Computed values

- KAg(NO₃)₂ (P2₁/c): r²SCAN shifted to the HSE06 gap refractive index in the long-wavelength limit 1.68, clamped-ion dielectric permittivity ε(∞) 2.83, refractive index at 589 nm 1.71, long-wavelength birefringence 0.229, optical anisotropy Δn (589 nm) 0.245, Abbe's number 29
- Li₃Mg₂RuO₆ (C2/m): r²SCAN shifted to the HSE06 gap refractive index in the long-wavelength limit 2.11, clamped-ion dielectric permittivity ε(∞) 4.45, refractive index at 589 nm 2.23, long-wavelength birefringence 0.109, optical anisotropy Δn (589 nm) 0.149, Abbe's number 10
- Bi₂Se₃ (C2/m): r²SCAN+rVV10 shifted to the HSE06 gap refractive index in the long-wavelength limit 3.87, clamped-ion dielectric permittivity ε(∞) 15.0, refractive index at 589 nm 4.85, long-wavelength birefringence 0.375, optical anisotropy Δn (589 nm) 1.247, E_onset (direct absorption, α = 1/μm) 1.29 eV [experiment: Bi2Se3 (R-3m): electronic permittivity 29 (in the basal plane, 298 K, free-carrier (Drude) part separated, infrared reflectance oscillator fit)]
- Tl₄ThTe₄ (C2/m): r²SCAN shifted to the HSE06 gap + spin-orbit coupling refractive index in the long-wavelength limit 3.36, clamped-ion dielectric permittivity ε(∞) 11.3, refractive index at 589 nm 4.58, long-wavelength birefringence 0.051, optical anisotropy Δn (589 nm) 0.103, E_onset (direct absorption, α = 1/μm) 1.37 eV
- MgMn₅Cr(PO₄)₆ (P1): r²SCAN+U shifted to the HSE06 gap refractive index in the long-wavelength limit 1.79, clamped-ion dielectric permittivity ε(∞) 3.19, refractive index at 589 nm 1.88, long-wavelength birefringence 0.115, optical anisotropy Δn (589 nm) 0.151, E_onset (direct absorption, α = 1/μm) 2.53 eV
- C₁₀H₂₀CuN₂O₆ (P2₁/c): r²SCAN+rVV10 shifted to the HSE06 gap refractive index in the long-wavelength limit 1.53, clamped-ion dielectric permittivity ε(∞) 2.33, refractive index at 589 nm 1.54, long-wavelength birefringence 0.097, optical anisotropy Δn (589 nm) 0.103, Abbe's number 68
- KSr₂AtO₆ (R-3): r²SCAN shifted to the HSE06 gap refractive index in the long-wavelength limit 1.83, clamped-ion dielectric permittivity ε(∞) 3.36, refractive index at 589 nm 1.88, long-wavelength birefringence 0.014, optical anisotropy Δn (589 nm) 0.017, Abbe's number 24
- Sr₂PuO₅ (C2/c): r²SCAN shifted to the HSE06 gap refractive index in the long-wavelength limit 1.99, clamped-ion dielectric permittivity ε(∞) 3.95, refractive index at 589 nm 2.05, long-wavelength birefringence 0.100, optical anisotropy Δn (589 nm) 0.078, Abbe's number 20
- C6H4Cl2N2O2 (P21/c): r²SCAN+rVV10 shifted to the HSE06 gap refractive index in the long-wavelength limit 1.93, clamped-ion dielectric permittivity ε(∞) 3.74, refractive index at 589 nm 2.10, long-wavelength birefringence 0.559, optical anisotropy Δn (589 nm) 0.860, E_onset (direct absorption, α = 1/μm) 2.59 eV
- Tl4ScBr7 (C2/m): r²SCAN+rVV10 shifted to the HSE06 gap refractive index in the long-wavelength limit 2.13, clamped-ion dielectric permittivity ε(∞) 4.53, refractive index at 589 nm 2.22, long-wavelength birefringence 0.085, optical anisotropy Δn (589 nm) 0.107, Abbe's number 16
- Cs₂NaTl₃Cl₆ (C2/m): r²SCAN+rVV10 shifted to the HSE06 gap refractive index in the long-wavelength limit 1.83, clamped-ion dielectric permittivity ε(∞) 3.33, refractive index at 589 nm 1.87, long-wavelength birefringence 0.011, optical anisotropy Δn (589 nm) 0.012, Abbe's number 26
- Ba₂Mn₂PO₃F₇ (P2₁/c): r²SCAN+U shifted to the HSE06 gap refractive index in the long-wavelength limit 1.56, clamped-ion dielectric permittivity ε(∞) 2.43, refractive index at 589 nm 1.57, long-wavelength birefringence 0.021, optical anisotropy Δn (589 nm) 0.022, Abbe's number 76